Computed values

PET-OMAD-S (machine-learned potential) predicts that Na2HgSnSSe3 (Cm) has a compression modulus of 26 GPa. PET-MAD-S 1.6 (machine-learned potential) gives TaIr3Al2 (P4/mmm) a compression modulus of 221 GPa. PET-OMat-S (machine-learned potential) gives HfCr3N2 (P4mm) a compression modulus of 215 GPa. PET-OMAD-S (machine-learned potential) gives Ba2CdAs2 (Ibam) a compression modulus of 39 GPa. EAM (force field) predicts that Ni2Cu4Al (R3m) has a compression modulus of 98 GPa. PET-MAD-S 1.6 (machine-learned potential) gives Sc2Ag2Cu2InGa (P-4m2) a compression modulus of 91 GPa. r2SCAN predicts that Ni2Co4Al3 (P-3m1) has a compression modulus of 172 GPa. MACE-MPA-0 (machine-learned potential) predicts that Nb2Si3C5 (I-4m2) has a compression modulus of 184 GPa. PET-OMat-S (machine-learned potential) predicts that Cu5SnPb (P4/mmm) has a compression modulus of 80 GPa. EAM (force field) predicts that CoPt2Pd3 (R32) has a compression modulus of 240 GPa. MACE-MPA-0 (machine-learned potential) predicts that Ta2Ag (Fmmm) has a compression modulus of 165 GPa. r2SCAN predicts that YAgSe2 (P-421m) has a compression modulus of 59 GPa.